Computed values

compound & symmetry & method & result & measured \\
\hline
CuF$_4$Sr & #140 & r2SCAN shifted to the HSE06 gap & long-wavelength limit of the optical refractive index n$_∞$ 1.47; optical permittivity ε$_{opt}$ 2.17; refractive index at a wavelength of 589 nm 1.48; long-wavelength Δn 0.019; birefringence at 589 nm 0.021; Abbe no. 86 & - \\
CoGeOSe & #29 & r2SCAN shifted to the HSE06 gap & long-wavelength limit of the optical refractive index n$_∞$ 2.64; optical permittivity ε$_{opt}$ 6.99; refractive index at a wavelength of 589 nm 3.10; long-wavelength Δn 0.217; birefringence at 589 nm 0.380; direct absorption onset at α = 1 μm⁻¹ 2.13 eV & - \\
CdCl$_2$I$_2$In$_2$ & #12 & r2SCAN+rVV10 shifted to the HSE06 gap & long-wavelength limit of the optical refractive index n$_∞$ 2.32; optical permittivity ε$_{opt}$ 5.38; refractive index at a wavelength of 589 nm 2.49; long-wavelength Δn 0.119; birefringence at 589 nm 0.157; Abbe no. 8.9 & - \\
RbNaUCl6 & P-31c & r2SCAN+U shifted to the HSE06 gap & long-wavelength limit of the optical refractive index n$_∞$ 1.60; optical permittivity ε$_{opt}$ 2.57; refractive index at a wavelength of 589 nm 1.63; long-wavelength Δn 0.008; birefringence at 589 nm 0.010; Abbe no. 36 & - \\
Na$_{4}$CoO$_{4}$ & P$\bar{1}$ & r2SCAN+U shifted to the HSE06 gap & long-wavelength limit of the optical refractive index n$_∞$ 1.79; optical permittivity ε$_{opt}$ 3.21; refractive index at a wavelength of 589 nm 1.88; long-wavelength Δn 0.048; birefringence at 589 nm 0.055; Abbe no. 10 & - \\
C$_{15}$H$_{14}$FNO$_2$ & #5 & r2SCAN+rVV10 shifted to the HSE06 gap & long-wavelength limit of the optical refractive index n$_∞$ 1.78; optical permittivity ε$_{opt}$ 3.17; refractive index at a wavelength of 589 nm 1.84; long-wavelength Δn 0.213; birefringence at 589 nm 0.244; Abbe no. 18 & - \\
KRuF6 & R-3m & r2SCAN shifted to the HSE06 gap & long-wavelength limit of the optical refractive index n$_∞$ 1.64; optical permittivity ε$_{opt}$ 2.70; refractive index at a wavelength of 589 nm 1.68; long-wavelength Δn 0.018; birefringence at 589 nm 0.018; Abbe no. 27 & - \\
wurtzite-stannite Ag$_2$HgS$_4$Sn & - & r2SCAN+rVV10 shifted to the HSE06 gap & long-wavelength limit of the optical refractive index n$_∞$ 2.68; optical permittivity ε$_{opt}$ 7.17; refractive index at a wavelength of 589 nm 2.74; long-wavelength Δn 0.069; birefringence at 589 nm 0.171; direct absorption onset at α = 1 μm⁻¹ 1.10 eV & - \\
BaCaGe & #129 & r2SCAN shifted to the HSE06 gap & long-wavelength limit of the optical refractive index n$_∞$ 3.76; optical permittivity ε$_{opt}$ 14.1; refractive index at a wavelength of 589 nm 4.62; long-wavelength Δn 0.027; birefringence at 589 nm 1.084; direct absorption onset at α = 1 μm⁻¹ 0.47 eV & - \\
BaSr2In2As4 & C2/m & r2SCAN+rVV10 shifted to the HSE06 gap & long-wavelength limit of the optical refractive index n$_∞$ 3.72; optical permittivity ε$_{opt}$ 13.8; refractive index at a wavelength of 589 nm 3.57; long-wavelength Δn 1.339; birefringence at 589 nm 0.220; direct absorption onset at α = 1 μm⁻¹ 0.61 eV & - \\
CeLiS$_4$Y & #74 & r2SCAN+rVV10 shifted to the HSE06 gap & long-wavelength limit of the optical refractive index n$_∞$ 2.37; optical permittivity ε$_{opt}$ 5.61; refractive index at a wavelength of 589 nm 2.63; long-wavelength Δn 0.100; birefringence at 589 nm 0.154; direct absorption onset at α = 1 μm⁻¹ 2.45 eV & - \\
LiPbF3 & R3c & r2SCAN shifted to the HSE06 gap with spin–orbit coupling & long-wavelength limit of the optical refractive index n$_∞$ 1.82; optical permittivity ε$_{opt}$ 3.30; refractive index at a wavelength of 589 nm 1.85; long-wavelength Δn 0.003; birefringence at 589 nm 0.004; Abbe no. 32 & - \\
AgB$_2$Br$_8$Tl & #148 & r2SCAN shifted to the HSE06 gap with spin–orbit coupling & long-wavelength limit of the optical refractive index n$_∞$ 2.01; optical permittivity ε$_{opt}$ 4.04; refractive index at a wavelength of 589 nm 2.07; long-wavelength Δn 0.007; birefringence at 589 nm 0.008; Abbe no. 27 & - \\
MgVAsO6 & P-31c & r2SCAN shifted to the HSE06 gap & long-wavelength limit of the optical refractive index n$_∞$ 2.29; optical permittivity ε$_{opt}$ 5.25; refractive index at a wavelength of 589 nm 2.46; long-wavelength Δn 0.222; birefringence at 589 nm 0.254; Abbe no. 8.7 & - \\
C$_{11}$H$_{15}$ClN$_2$O$_2$ & #11 & r2SCAN+rVV10 shifted to the HSE06 gap & long-wavelength limit of the optical refractive index n$_∞$ 1.82; optical permittivity ε$_{opt}$ 3.32; refractive index at a wavelength of 589 nm 1.95; long-wavelength Δn 0.410; birefringence at 589 nm 0.615; direct absorption onset at α = 1 μm⁻¹ 2.60 eV & - \\
CsRb2Bi2Br9 & P-3m1 & r2SCAN shifted to the HSE06 gap with spin–orbit coupling & long-wavelength limit of the optical refractive index n$_∞$ 2.12; optical permittivity ε$_{opt}$ 4.49; refractive index at a wavelength of 589 nm 2.37; long-wavelength Δn 0.012; birefringence at 589 nm 0.032; direct absorption onset at α = 1 μm⁻¹ 2.39 eV & - \\
AgRb$_3$Si$_4$ & #59 & r2SCAN shifted to the HSE06 gap & long-wavelength limit of the optical refractive index n$_∞$ 2.73; optical permittivity ε$_{opt}$ 7.44; refractive index at a wavelength of 589 nm 3.56; long-wavelength Δn 0.506; birefringence at 589 nm 1.467; direct absorption onset at α = 1 μm⁻¹ 1.94 eV & - \\
Ca$_4$ClPS$_2$ & #139 & r2SCAN shifted to the HSE06 gap & long-wavelength limit of the optical refractive index n$_∞$ 2.24; optical permittivity ε$_{opt}$ 5.03; refractive index at a wavelength of 589 nm 2.42; long-wavelength Δn 0.022; birefringence at 589 nm 0.071; direct absorption onset at α = 1 μm⁻¹ 2.41 eV & - \\
tristrontium diarsenide (Sr$_3$As$_2$) & #122 & r2SCAN+rVV10 shifted to the HSE06 gap & long-wavelength limit of the optical refractive index n$_∞$ 2.97; optical permittivity ε$_{opt}$ 8.84; refractive index at a wavelength of 589 nm 3.10; long-wavelength Δn 0.064; birefringence at 589 nm 0.084; direct absorption onset at α = 1 μm⁻¹ 0.54 eV & - \\
C9H3N3 & C2/c & r2SCAN+rVV10 shifted to the HSE06 gap & long-wavelength limit of the optical refractive index n$_∞$ 1.85; optical permittivity ε$_{opt}$ 3.40; refractive index at a wavelength of 589 nm 1.92; long-wavelength Δn 0.555; birefringence at 589 nm 0.637; Abbe no. 14 & - \\
Br$_5$In$_2$V & #42 & r2SCAN+U+rVV10 shifted to the HSE06 gap & long-wavelength limit of the optical refractive index n$_∞$ 2.07; optical permittivity ε$_{opt}$ 4.28; refractive index at a wavelength of 589 nm 2.19; long-wavelength Δn 0.059; birefringence at 589 nm 0.073; direct absorption onset at α = 1 μm⁻¹ 2.35 eV & - \\
dicalcium lead tetraoxide (Ca$_2$PbO$_4$) & #55 & r2SCAN shifted to the HSE06 gap & long-wavelength limit of the optical refractive index n$_∞$ 2.04; optical permittivity ε$_{opt}$ 4.15; refractive index at a wavelength of 589 nm 2.11; long-wavelength Δn 0.034; birefringence at 589 nm 0.046; Abbe no. 16 & - \\
BiBr$_6$InMg & #163 & r2SCAN+rVV10 shifted to the HSE06 gap & long-wavelength limit of the optical refractive index n$_∞$ 2.14; optical permittivity ε$_{opt}$ 4.59; refractive index at a wavelength of 589 nm 2.28; long-wavelength Δn 0.024; birefringence at 589 nm 0.023; Abbe no. 9.9 & - \\
Li$_2$O$_6$PbRh$_2$ & #12 & r2SCAN shifted to the HSE06 gap & long-wavelength limit of the optical refractive index n$_∞$ 2.54; optical permittivity ε$_{opt}$ 6.44; refractive index at a wavelength of 589 nm 2.85; long-wavelength Δn 0.638; birefringence at 589 nm 0.964; direct absorption onset at α = 1 μm⁻¹ 2.68 eV & - \\
C$_3$H$_3$N$_3$S$_3$ & #2 & r2SCAN+rVV10 shifted to the HSE06 gap & long-wavelength limit of the optical refractive index n$_∞$ 2.09; optical permittivity ε$_{opt}$ 4.37; refractive index at a wavelength of 589 nm 2.22; long-wavelength Δn 0.635; birefringence at 589 nm 0.774; Abbe no. 10 & - \\
Ba4Sb2SiS11 & Cmc21 & r2SCAN+rVV10 shifted to the HSE06 gap & long-wavelength limit of the optical refractive index n$_∞$ 2.47; optical permittivity ε$_{opt}$ 6.09; refractive index at a wavelength of 589 nm 2.66; long-wavelength Δn 0.103; birefringence at 589 nm 0.151; direct absorption onset at α = 1 μm⁻¹ 2.70 eV & - \\
AgLaO$_8$S$_2$ & #164 & r2SCAN shifted to the HSE06 gap & long-wavelength limit of the optical refractive index n$_∞$ 1.65; optical permittivity ε$_{opt}$ 2.71; refractive index at a wavelength of 589 nm 1.66; long-wavelength Δn 0.015; birefringence at 589 nm 0.015; Abbe no. 65 & - \\
Li$_2$Na$_2$O$_4$Tc & #12 & r2SCAN shifted to the HSE06 gap & long-wavelength limit of the optical refractive index n$_∞$ 1.90; optical permittivity ε$_{opt}$ 3.59; refractive index at a wavelength of 589 nm 1.95; long-wavelength Δn 0.171; birefringence at 589 nm 0.195; Abbe no. 20 & - \\
hydronium hydrogen sulfate ((H$_3$O)HSO$_4$) & #14 & r2SCAN+rVV10 shifted to the HSE06 gap & long-wavelength limit of the optical refractive index n$_∞$ 1.53; optical permittivity ε$_{opt}$ 2.34; refractive index at a wavelength of 589 nm 1.54; long-wavelength Δn 0.058; birefringence at 589 nm 0.059; Abbe no. 90 & - \\
C$_{16}$H$_{19}$IO$_3$S & #2 & r2SCAN+rVV10 shifted to the HSE06 gap & long-wavelength limit of the optical refractive index n$_∞$ 1.78; optical permittivity ε$_{opt}$ 3.16; refractive index at a wavelength of 589 nm 1.82; long-wavelength Δn 0.298; birefringence at 589 nm 0.342; Abbe no. 25 & - \\
AgGa$_5$Se$_8$ & #5 & r2SCAN shifted to the HSE06 gap & long-wavelength limit of the optical refractive index n$_∞$ 2.65; optical permittivity ε$_{opt}$ 7.04; refractive index at a wavelength of 589 nm 2.91; long-wavelength Δn 0.028; birefringence at 589 nm 0.074; direct absorption onset at α = 1 μm⁻¹ 1.80 eV & - \\
kappa-aluminum(III) oxide & - & r2SCAN shifted to the HSE06 gap & long-wavelength limit of the optical refractive index n$_∞$ 1.70; optical permittivity ε$_{opt}$ 2.88; refractive index at a wavelength of 589 nm 1.71; long-wavelength Δn 0.012; birefringence at 589 nm 0.012; Abbe no. 85 & Al2O3 (R-3c): electronic permittivity = 3.1 (single crystal, 300 K); Al2O3 (sapphire, R-3c): refractive index = 1.762 (mean index), size of the birefringence = 0.008 (single crystal, at 1053 nm) \\